[r2SCAN] MgPt (space group P4/mmm): per-atom electron population of the occupied Pt(5d) states = 9.4, DOS-weighted average of E − EF over occupied Pt 5d states = -3.28 eV
[r2SCAN] hexagonal YRh3Ge2 (space group P6/mmm): per-atom electron population of the occupied Y(4d) states = 1.9, DOS-weighted average of E − EF over occupied Y 4d states = -2.71 eV, per-atom electron population of the occupied Rh(4d) states = 8.4, DOS-weighted average of E − EF over occupied Rh 4d states = -2.88 eV, per-atom electron population of the occupied Ge(4s) states = 1.3, DOS-weighted average of E − EF over occupied Ge 4s states = -9.78 eV
[r2SCAN] LiSc2SbO6 (space group R3): per-atom electron population of the occupied Sc(3d) states = 1.1, barycentre of the filled part of the Sc 3d band referenced to the valence band edge Ev = -2.08 eV, per-atom electron population of the occupied Sb(5s) states = 0.7, barycentre of the filled part of the Sb 5s band referenced to the valence band edge Ev = -7.00 eV, per-atom electron population of the occupied Sb(5p) states = 1.0, barycentre of the filled part of the Sb 5p band referenced to the valence band edge Ev = -3.87 eV
[r2SCAN] orthorhombic zirconium disilicide (space group Pnma): per-atom electron population of the occupied Zr(4d) states = 3.3, DOS-weighted average of E − EF over occupied Zr 4d states = -2.72 eV, per-atom electron population of the occupied Si(3p) states = 2.8, DOS-weighted average of E − EF over occupied Si 3p states = -3.72 eV
[r2SCAN+rVV10] triclinic C19H17NaO19Zn3 (space group P1): per-atom electron population of the occupied Zn(3d) states = 10, barycentre of the filled part of the Zn 3d band referenced to the valence band edge Ev = -3.96 eV, per-atom electron population of the occupied H(1s) states = 0.5, barycentre of the filled part of the H 1s band referenced to the valence band edge Ev = -6.01 eV, per-atom electron population of the occupied C(2p) states = 2.5, barycentre of the filled part of the C 2p band referenced to the valence band edge Ev = -4.68 eV
[r2SCAN] monoclinic ZrTi2Ni2Pd2As4 (space group Pm): per-atom electron population of the occupied Zr(4d) states = 3.2, DOS-weighted average of E − EF over occupied Zr 4d states = -3.01 eV, per-atom electron population of the occupied Ti(3d) states = 2.9, DOS-weighted average of E − EF over occupied Ti 3d states = -2.23 eV, per-atom electron population of the occupied Ni(3d) states = 8.9, DOS-weighted average of E − EF over occupied Ni 3d states = -2.26 eV
[r2SCAN] gamma-manganese(II) sulfide (space group P6_3mc): per-atom electron population of the occupied Mn(3d) states = 5.3, barycentre of the filled part of the Mn 3d band referenced to the valence band edge Ev = -2.20 eV, per-atom electron population of the occupied S(3p) states = 5.1, barycentre of the filled part of the S 3p band referenced to the valence band edge Ev = -2.83 eV
[r2SCAN+rVV10] monoclinic AgSbTeSe (space group Cm): per-atom electron population of the occupied Ag(4d) states = 9.9, DOS-weighted average of E − EF over occupied Ag 4d states = -3.69 eV, per-atom electron population of the occupied Sb(5s) states = 1.8, DOS-weighted average of E − EF over occupied Sb 5s states = -9.40 eV, per-atom electron population of the occupied Sb(5p) states = 2.8, per-atom electron population of the occupied Te(5s) states = 1.8